DFT results

DFT (r2SCAN) predicts that AmCe5N6 in C2/m has a net magnetic moment of 0.00 μB/atom. DFT (r2SCAN) predicts that BaKO4Pu in I4mm has a net magnetic moment of 0.00 μB/atom. r²SCAN+rVV10 predicts that Ag3Cl8 in C2/m has a net magnetic moment of 0.09 μB/atom. r²SCAN+U predicts that Gd2NiO6Pt in P2_1/c has a net magnetic moment of 0.20 μB/atom. r²SCAN+U gives Br6Cl2CoLi6 in R-3m a net magnetic moment of 0.00 μB/atom. DFT (r2SCAN) predicts that MnSi3V4 in I4/mcm has a net magnetic moment of 0.00 μB/atom. r²SCAN+U gives Cu3F2O2 in P2_1/c a net magnetic moment of 0.00 μB/atom. DFT (r2SCAN) predicts that LiNaO3Ru in C2/m has a net magnetic moment of 0.00 μB/atom. DFT (r2SCAN) predicts that Co3Ge2Si in P1 has a net magnetic moment of 0.00 μB/atom. DFT (r2SCAN) predicts that FePt4Ag in P4/mmm has a net magnetic moment of 0.69 μB/atom. r²SCAN+rVV10 gives C26H32N4NiO4P2S4 in P-1 a net magnetic moment of 0.03 μB/atom. r²SCAN+U+rVV10 predicts that Al2Br6I2Ti in C2/m has a net magnetic moment of 0.00 μB/atom. r²SCAN+U predicts that Mn2Na3O6Pu in C2/m has a net magnetic moment of 0.00 μB/atom. DFT (r2SCAN) gives AuBaO6Se2 in C2/c a net magnetic moment of 0.00 μB/atom. DFT (r2SCAN) gives InTi2 in I4/mmm a net magnetic moment of 0.00 μB/atom. DFT (r2SCAN) gives Al2CoFe4 in R-3m a net magnetic moment of 1.54 μB/atom. DFT (r2SCAN) gives BaSrAg in I4mm a net magnetic moment of 0.04 μB/atom. DFT (r2SCAN) gives F5NaRu in C2/c a net magnetic moment of 0.00 μB/atom. DFT (r2SCAN) gives TiV5W2 in I4/mmm a net magnetic moment of 0.30 μB/atom. r²SCAN+U predicts that O9Sc2V4 in P2/c has a net magnetic moment of 0.00 μB/atom. r²SCAN+rVV10 predicts that Ce3K4Se8Th in R-3m has a net magnetic moment of 0.24 μB/atom. DFT (r2SCAN) predicts that V2WRu3 in P4/mmm has a net magnetic moment of 0.00 μB/atom. r²SCAN+U predicts that Li3Ni2PdO6 in C2/m has a net magnetic moment of 0.00 μB/atom. r²SCAN+rVV10 gives CsInTe3Yb in Cmcm a net magnetic moment of 0.02 μB/atom. r²SCAN+U predicts that Cu5Li2O14Si4 in P-1 has a net magnetic moment of 0.00 μB/atom. r²SCAN+U gives CoF8K6 in R-3m a net magnetic moment of 0.20 μB/atom. r²SCAN+U gives F14K5Ti3 in P4/mnc a net magnetic moment of 0.14 μB/atom. r²SCAN+rVV10 gives Fe(C3H6O)2(SCN)2 in P-1 a net magnetic moment of 0.15 μB/atom. DFT (r2SCAN) gives VNi9Ga2 in P4/mmm a net magnetic moment of 0.07 μB/atom. DFT (r2SCAN) predicts that CeNa3Rh2S6 in C2/m has a net magnetic moment of 0.00 μB/atom. DFT (r2SCAN) gives NiPtAu in I4mm a net magnetic moment of 0.00 μB/atom. r²SCAN+U predicts that CoO4RbSr2 in Cmcm has a net magnetic moment of 0.00 μB/atom.